DFT results

According to r2SCAN meta-GGA, a (11-20)-oriented surface of Al<sub>5</sub>PAsSb<sub>3</sub> in R3m (4.2 Å film) has an electron affinity of 3.64 eV.
At the HISS level, the (100) surface of KEuPdO3 in C2/m (18.9 Å film) shows an electron affinity of 1.47 eV.
At the HSE06 hybrid DFT level, a (100)-oriented surface of CdZn<sub>4</sub>SSe<sub>4</sub> in I-4m2 (8.0 Å film) shows an electron affinity of 3.61 eV.
At the r2SCAN+D3(BJ) level, the (100) surface of Y2Ge3N4O3 in P-421m (11.7 Å film) shows an electron affinity of 2.96 eV.
According to HSEsol, Ta substituting for Mo in a sheet of MgTeMoO6 (1 in 4) has an electron affinity of 7.60 eV.
At the r2SCAN+D3(BJ) level, an isolated sheet of ScSb<sub>5</sub>Se<sub>6</sub>Te<sub>3</sub> in Cm (2 layers) (remark: doubtful) shows an electron affinity of 3.77 eV.
At the MVS level, an isolated sheet of TeSe<sub>2</sub> in C2/m (2 layers) shows an electron affinity of 3.84 eV.
At the r2SCAN+D4 level, a (010)-oriented surface of AgCdAlTe<sub>3</sub> in Cm (8.9 Å film) shows an electron affinity of 3.61 eV.
At the r2SCAN meta-GGA level, a (010)-oriented surface of KBr<sub>2</sub> in C2/m (9.8 Å film) shows an electron affinity of 3.94 eV.
At the TASK level, a sheet of Ca2HgBr6 in C2/m (3 layers) shows an electron affinity of 4.63 eV.
At the r2SCAN meta-GGA level, a slab model of the (10-10) surface of Li<sub>3</sub>YAs<sub>2</sub> (about 11 Å thick (on the ordered crystal's own axes)) shows an electron affinity of 3.51 eV.
At the optB88-vdW level, a (110)-oriented surface of AuGeP<sub>2</sub> in I-42d (7.8 Å film) shows an electron affinity of 5.22 eV.
At the r2SCAN meta-GGA level, a (100)-oriented surface of MgSe<sub>2</sub> in C2/m (9.2 Å film) shows an electron affinity of 5.10 eV.
According to HSE06 hybrid DFT, a (010)-oriented surface of KTaO<sub>3</sub> in C2/c (10.6 Å film) has an electron affinity of 2.13 eV.
According to r2SCAN meta-GGA, the (11-20) surface of BaZnGe in P63/mmc (4.4 Å film) has an electron affinity of 2.20 eV.
According to HISS, a (11-20)-oriented surface of AgMnSe<sub>2</sub> in R3m (7.3 Å film) (remark: not the ground state; doubtful: this k-mesh is coarse for a metal) has an electron affinity of 5.41 eV.
According to DFT (PBEsol), a (010)-oriented surface of PbS<sub>2</sub> in Pnnm (10.5 Å film) has an electron affinity of 3.62 eV.
At the DFT-LDA level, a (100)-oriented surface of SrScIn in P4/nmm (9.8 Å film) shows an electron affinity of 2.60 eV.
According to HSE06 hybrid DFT, a (110)-oriented surface of B<sub>2</sub>NP in Pmc2<sub>1</sub> (10.0 Å film) has an electron affinity of 3.83 eV.
At the DFT (PBEsol) level, a (010)-oriented surface of Sc<sub>4</sub>N<sub>2</sub>Se<sub>3</sub> in C2/m (3.7 Å film) shows an electron affinity of 3.52 eV.
According to DFT (PBEsol), a sheet of In4S5Br (close pair) (remark: doubtful) has an electron affinity of 4.54 eV.
At the DFT (PBEsol) level, a (110)-oriented surface of rocksalt ZnO (6.0 Å film) shows an electron affinity of 5.24 eV. In experiments on ZnO (P63mc), the electron affinity is 4.2 eV (approximate).
At the HISS level, a (100)-oriented surface of In<sub>5</sub>GaAs<sub>2</sub>Sb<sub>4</sub> in C2 (20.1 Å film) shows an electron affinity of 4.29 eV.
At the HSE06 hybrid DFT level, the (100) surface of GaAl2N3 in I-4m2 (7.8 Å film) shows an electron affinity of 2.95 eV.